Task: estimate the PBEsol result for Ga₂Al₄P₃As₃ (Cm, monoclinic).
Answer: volume per atom 22 Å3/atom